Computed values

Compound	Space group	System	Functional	Remark	Result
PbZrCaO$_{5}$	No. 2	-1.2% strain applied along the [100] axis	r2SCAN+rVV10	-	cell volume per atom 14.0 Å^3/atom
Ni$_{2}$HfMg	No. 225	-	PBEsol	-	cell volume per atom 14.5 Å^3/atom
Au$_{2}$NiFeLa$_{3}$	No. 8	-	PBEsol	not the ground state	formation enthalpy -0.44 eV/atom
SnCdO$_{3}$	No. 63	-	PBEsol	without LO-TO splitting	highest Γ-point phonon frequency 645 1/cm
Ca2Ag2Al	Immm	-	r2SCAN	without LO-TO splitting	highest Γ-point phonon frequency 256 1/cm
Zn2TiO4	P-3m1	-	PBEsol	-	lowest zone-center optical phonon frequency (negative if imaginary) -68.96 1/cm
TlPdMg$_{4}$	No. 97	-	HSE06	-	cell volume per atom 21.3 Å^3/atom
ZnNiLu$_{2}$Si$_{2}$	No. 25	-	HSE06	-	calculated electronic band gap 0.00 eV
RhMo$_{2}$Nb$_{3}$	No. 123	-	LDA	-	electronic density of states near the Fermi level (within about 0.2 eV) 0.702 states/eV per atom
Ca$_{3}$AlGa$_{2}$Si$_{2}$NbO$_{14}$	No. 5	+1% strain applied along the [100] axis	sX-LDA	-	calculated electronic band gap 5.24 eV
ordered Hf$_{0.5}$Ti$_{0.5}$Au	No. 99	-1.5% (001) biaxial strain	PBEsol	-	calculated electronic band gap 0.00 eV
SnCu$_{2}$Cl$_{6}$	No. 146	-3% (0001) biaxial strain	r2SCAN+D3(BJ)	-	cell volume per atom 21.9 Å^3/atom
NiBa$_{2}$SbO$_{6}$	No. 225	-	HSE06	-	calculated electronic band gap 0.00 eV
Al$_{4}$BSb$_{5}$	No. 44	-	N12	-	calculated electronic band gap 0.47 eV
ZnSrNBr	No. 166	-	LDA	-	formation enthalpy -1.15 eV/atom
IrCo7	Fm-3m	-	HISS	-	net magnetic moment μ 1.96 μB/atom